DFT results

According to PET-MAD-S 1.6 (machine-learned potential), Bi2Sn2Zn2PAs (space group No. 1) has a transverse speed of sound in a polycrystal of 1.992 km/s and an elastic Debye temperature of 215.6 K.
According to HISS, Cd2YPO6 (space group No. 148) has a transverse speed of sound in a polycrystal of 3.756 km/s and an elastic Debye temperature of 562.1 K.
At the HISS level, Zr2CaSeO8 (space group No. 65) shows a transverse speed of sound in a polycrystal of 4.493 km/s and an elastic Debye temperature of 654.7 K.
According to r²SCAN, SnNa2BaS2Se2 (space group No. 5) has a transverse speed of sound in a polycrystal of 1.669 km/s and an elastic Debye temperature of 182.9 K.
According to GGA-PBEsol, HgCd3Se2STe (space group No. 8) has a transverse speed of sound in a polycrystal of 1.525 km/s and an elastic Debye temperature of 166.9 K.
At the SevenNet-0 (machine-learned potential) level, Pd2In4MgSr (space group No. 71) shows a transverse speed of sound in a polycrystal of 1.370 km/s and an elastic Debye temperature of 160.6 K.
At the PET-OMAD-S (machine-learned potential) level, PtIrNb6 (space group No. 200) shows a transverse speed of sound in a polycrystal of 2.645 km/s and an elastic Debye temperature of 344.3 K.
At the rVV10 level, BiSb3P4O4 (space group No. 1) shows a transverse speed of sound in a polycrystal of 1.960 km/s and an elastic Debye temperature of 233.2 K.
At the GGA-PBEsol level, InLaSe2 (space group No. 11) shows a transverse speed of sound in a polycrystal of 2.235 km/s and an elastic Debye temperature of 250.4 K.
According to HSE, Ga2AgCuPt4 (space group No. 65) has a transverse speed of sound in a polycrystal of 1.804 km/s and an elastic Debye temperature of 247.7 K.
According to HSE, Au2BaGeTe4 (space group No. 23) has a transverse speed of sound in a polycrystal of 1.133 km/s and an elastic Debye temperature of 116.3 K.
At the Stillinger-Weber (force field) level, HgCd3SSeTe2 (space group No. 8) shows a transverse speed of sound in a polycrystal of 1.908 km/s and an elastic Debye temperature of 204.2 K.
According to GGA-PBEsol, NiCeAs (space group No. 194) has a transverse speed of sound in a polycrystal of 2.565 km/s and an elastic Debye temperature of 322.4 K.
According to PET-MAD-S 1.6+D3(BJ) (machine-learned potential), Ti4Pt4In2BiSb (space group I-4) has a transverse speed of sound in a polycrystal of 2.163 km/s and an elastic Debye temperature of 267.0 K.
According to MACE-MPA-0+D3(BJ) (machine-learned potential), ZnCdMg2Te4 (space group No. 8) has a transverse speed of sound in a polycrystal of 1.663 km/s and an elastic Debye temperature of 174.5 K.
According to GGA-PBEsol, B2S3 (space group No. 36) has a transverse speed of sound in a polycrystal of 4.985 km/s and an elastic Debye temperature of 678.0 K.
At the PET-OMat-S (machine-learned potential) level, Co3NiV2Si6 (space group Fmm2) shows a transverse speed of sound in a polycrystal of 3.645 km/s and an elastic Debye temperature of 514.1 K.
At the GGA-PBEsol level, AuSr2P (space group No. 160) shows a transverse speed of sound in a polycrystal of 1.746 km/s and an elastic Debye temperature of 185.8 K.
At the GGA-PBEsol level, AlGaB3N5 (space group No. 160) shows a transverse speed of sound in a polycrystal of 6.241 km/s and an elastic Debye temperature of 1039 K.
According to GGA-PBEsol, TiYNO2 (space group No. 24) has a transverse speed of sound in a polycrystal of 4.316 km/s and an elastic Debye temperature of 638.5 K.
According to GGA-PBEsol, ZrNi3Si2 (space group P6/mmm) has a transverse speed of sound in a polycrystal of 3.741 km/s and an elastic Debye temperature of 531.5 K.
At the GGA-PBEsol level, PdCs2S2 (space group No. 71) shows a transverse speed of sound in a polycrystal of 1.728 km/s and an elastic Debye temperature of 189.3 K.
At the PET-OMat-S (machine-learned potential) level, ScY5N4 (space group No. 12) shows a transverse speed of sound in a polycrystal of 3.000 km/s and an elastic Debye temperature of 382.3 K.
At the GGA-PBEsol level, AlGa2PAs2 (space group No. 119) shows a transverse speed of sound in a polycrystal of 3.186 km/s and an elastic Debye temperature of 376.7 K.